Simulation summary

According to r2SCAN, a Ga atom (bonded to 4 O; 3.61 Å from the defect) at an O vacancy (charge +2; the missing O was bonded to 1 In and 3 Zn; nearest metals Zn at 1.8 Å, Zn at 2.7 Å, In at 3.1 Å, Zn at 3.5 Å and Ga at 3.6 Å) in amorphous In-Ga-Zn-O (In:Ga:Zn = 2:1:2) (remark: such values missed their lab check; a learned potential made the glass; includes a lasting rearrangement of the glass) has a quadrupole coupling C_Q of ⁷¹Ga of -11.5 MHz and a field-gradient asymmetry η of 0.81.
According to transition-state theory on rev-vdW-DF2//r²SCAN+rVV10, H2 adsorbed on amorphous SiO2 with 4.1 OH per nm², carrying the product of O-H* + MoCp2H2 → O-MoH(C5H5)2* + H2 (1.45 nm² cell, gas at 10 Pa) (remark: not checked against measurements; one patch of a glass that a learned potential made; the precursor's own reaction is doubtful; the slab has a lower form) has a log10 of the equilibrium fractional coverage by the intact molecule, ignoring reactions (250 °C) of -7.4.
According to rev-vdW-DF2, the reaction Al(C2H5)3* → Al(C2H5)2* + C2H5* on Al-terminated θ-CuAl2(001) precovered with 4.1 C2H5 per nm² (1.46 nm² cell) (remark: this method missed its lab check on clean surfaces' barriers; the layer rearranges into a higher form than its reference, and a lower one may exist; getting through the layer probably has a higher barrier; it binds differently on the clean surface) has an energy of the transition state less that on the clean surface, both relative to the gas of 0.64 eV.
According to B2GP-PLYP-D3(BJ)//ωB97X-D3(BJ), the gas-phase dissociative electron attachment e⁻ + MoCp(OH)2 → MoCp(OH)⁻ + OH (remark: not checked against measurements; a ground state's spin is unsure; spin-contaminated; an electronic state is unsure) has a thermochemical threshold energy at 0 K of 3.72 eV.
At the r²SCAN+rVV10 level, OH-covered bixbyite-type In2O3(111) with 3.4 nm⁻² bridge-bonded OH, after one-for-one Cl-for-OH exchange of 0.6 OH nm⁻² (surface unit cell of 1.78 nm²) (remark: from a provisional projection) shows a mean ICOHP of the intact back bonds to O before the modification (surface In bonded to 1 Cl of the added atoms) of -3.42 eV and a mean ICOHP of the intact back bonds to O after the modification (surface In bonded to 1 Cl of the added atoms) of -3.51 eV.
According to HSE06 + Boltzmann transport with a constant relaxation time, Pd5HgP [P4/mmm] (r2SCAN-relaxed structure) (remark: the same calculation in r2SCAN missed its lab check on Hall coefficients for a constant mean free path; the mean Hall coefficient's sign depends on the scattering that is assumed) has an ordinary weak-field Hall coefficient at 295 K (negative if electron-like) (field along a) of 0.685 ×10⁻¹⁰ m³/C, an ordinary weak-field Hall coefficient at 295 K (negative if electron-like) (field along c) of -1.62 ×10⁻¹⁰ m³/C and an ordinary weak-field Hall coefficient at 295 K (negative if electron-like) (averaged over directions) of -0.083 ×10⁻¹⁰ m³/C.
At the rev-vdW-DF2 level, solid Sn(C12H28NP2Te2)2 (C12H28NP2Te2 has SMILES CC(C)P(=[Te])(N=P([Te-])(C(C)C)C(C)C)C(C)C) (molecular crystal, space group C2/c, Z = 4 in the primitive cell) shows a mean Sn-Te bond length of 3.039 Å, a shortest intermolecular H-H contact of 2.10 Å, a shortest intermolecular C-H contact of 2.71 Å, a shortest intermolecular Te-H contact of 3.08 Å and a shortest intermolecular Te-Sn contact of 3.56 Å.
At the PBEsol on r²SCAN geometries level, the γ-line for a rigid shift of 1/2[11-1] on the (112) plane of RuAl [Pm-3m] (remark: not checked against measurements) shows a unstable stacking fault energy (relaxed only along the normal) of 1264 mJ/m² and a fault energy after the whole slip (relaxed only along the normal) of 1007 mJ/m².
At the r²SCAN+rVV10 level, one H2 molecule in HfO2 in the amorphous state (at the saddle point of the hop through one cell's limiting aperture, a ring window of 4 Hf and 4 O atoms, centered 1.28 Å from the closest atom of the undeformed glass, nearest contact H–O 1.48 Å) (remark: a learned potential made the glass; bonds of the glass change; for the intact gas, which may also react with the glass) shows a Bader charge of the molecule of -0.04 e, a bond length in the molecule of 0.773 Å, a largest displacement of an atom of the glass of 0.74 Å and a strain energy of the glass of 1.16 eV.
According to B2GP-PLYP-D3(BJ)//ωB97X-D3(BJ), the gas-phase dissociative electron attachment e⁻ + Zr(NMe2)2(OH)2 → Zr(NMe2)2(OH)⁻ + OH (remark: not checked against measurements) has a thermochemical threshold energy at 0 K of 5.21 eV.
According to PBE0-D3(BJ), the gas-phase reaction InMe2(vinyl) → InMe2 + vinyl has a In-C distance to the leaving ligand in the reactant of 2.149 Å, a total Wiberg-Mayer bond order to the leaving ligand of 0.83, a relaxed force constant of the bond that breaks of 197 N/m, a Bader charge on the leaving ligand in the reactant of -0.44 e and an electronic dissociation energy to unrelaxed fragments of 325 kJ/mol.
At the PBE0-D3(BJ) level, gaseous Ru(thd)2(CO)2 (thd: 2,2,6,6-tetramethyl-3,5-heptanedionato) shows a dipole moment of 3.28 D, a HOMO energy of -6.27 eV, a calculated HOMO-LUMO gap of 5.05 eV, a zero-point energy of 1535.0 kJ/mol, a standard entropy at 298 K of 885 J/(mol K) and a harmonic wavenumber of the strongest infrared band of 2149 cm-1.
At the harmonic transition-state theory on r²SCAN+rVV10//rev-vdW-DF2 level, the CH2C(C)CH2 + O → CH2C(C)CH + OH reaction with all species adsorbed on Mo(111) (remark: the same calculation in rev-vdW-DF2 missed its lab check on barriers) shows a log10 of the forward rate constant in s⁻¹ (200 °C, per site at unit coverages) of 3.9, a log10 of the forward rate constant in s⁻¹ (300 °C, per site at unit coverages) of 5.4, a log10 of the forward rate constant in s⁻¹ (400 °C, per site at unit coverages) of 6.5 and a log10 of the backward rate constant in s⁻¹ (300 °C, per site at unit coverages) of 5.7.
According to r2SCAN, an O atom (bonded to 2 In and 2 Zn; 2.75 Å from the defect) at an O vacancy holding one H (charge -1; as H on metal; the missing O was bonded to 3 In and 1 Zn; nearest metals In at 1.7 Å, Zn at 2.0 Å, Zn at 2.2 Å, Zn at 2.7 Å and Zn at 3.0 Å) in amorphous ternary oxide containing indium and zinc in a mole ratio of 1 to 3 (remark: such values missed their lab check; a learned potential made the glass; it may ionize in a larger cell; metals trap two of the electrons, and in HSE06 such forms are almost never as stable as charge +1; the sign means little, as η is near 1) has a quadrupole coupling C_Q of ¹⁷O of -1.80 MHz and a field-gradient asymmetry η of 0.98.
At the scalar-relativistic MP2 level, an isolated neutral Os–Pb atom pair (for the lowest-energy unrestricted determinant found) (remark: less sure, as one determinant describes the pair poorly; unlike r2SCAN's) shows a net number of unpaired spins (2.4 Å apart) of 0.00.
According to r²SCAN+rVV10, Ca/Ge co-substituted wurtzite AlN with cation-site fractions of 12.5% Ca and 12.5% Ge (zero external stress, random alloy modelled by one Al36Ca6Ge6N48 SQS) has a mean Bader charge of Al of 2.49 e, a mean Bader charge of Ge of 2.04 e, a mean Bader charge of Ca of 1.42 e and a mean Bader charge of N of -2.30 e.